DFT results

According to LAK on r²SCAN geometries, an In atom (bonded to 5 O; 3.92 Å from the defect) at interstitial H (charge -1; as a hydroxyl; nearest metals In at 2.5 Å, In at 2.5 Å, In at 2.8 Å, Zn at 2.8 Å and In at 3.0 Å) in amorphous InGaZnO4 (cooled at 270 K/ps) (remark: such values missed their lab check, which had only other elements; a learned potential made the glass; metals trap two of the electrons, and in HSE06 such forms are almost never as stable as charge +1) has a quadrupole coupling C_Q of ¹¹⁵In of 339 MHz.